Computed values

When the (010) facet of V-Al compound V₃Al in Cmmm, no. 65 (4.2 Å thin film) is calculated with DFT-PBEsol, the work function is 4.8 eV.
We ran DFT-HSE06 on a neutral indium vacancy (VIn) (site 1 of 7) in In₇N₆As in P1, no. 1 (28-atom supercell, elemental reference states) (remark: doubtful: it includes the strain energy of another functional's geometry) and found that its defect formation energy is 1.8 eV.
When a neutral indium vacancy (VIn) in Ce-Cu-In compound CeCu₂In in Fm3̄m, no. 225 (32-atom supercell, elemental reference states) is calculated with BEEF-vdW (remark: doubtful: it includes the strain energy of another functional's geometry), the defect formation energy is 2.5 eV.
When Cd substituting for In in ScZr9In2 in P4/mmm (1 in 8) is calculated with DFT-r2SCAN, the substitution energy is 0.8 eV.
When BaAgCrTe3 in P21/m is calculated with DFT-PBEsol, the bulk modulus is 41 GPa.
When a neutral niobium vacancy (Vac_Nb) (site 2 of 2) in TaNb₄VN₆ (tantalum niobium vanadium nitride) in R3, no. 146 (48-atom simulation cell) is calculated with BEEF-vdW, the density of states within about 0.4 eV of the Fermi level is 0.308 states/eV per atom.
We ran DFT-PBEsol on the (001) facet of Fe-Pd-Au compound FePd₃Au in C2/c, no. 15 (6.7 Å thin film) and found that its surface energy is 1.6 J/m2.
We ran DFT-PBEsol on W₂NbGe₂Si₄ in I4mm, no. 107 and found that its volume is 14 Å³/atom.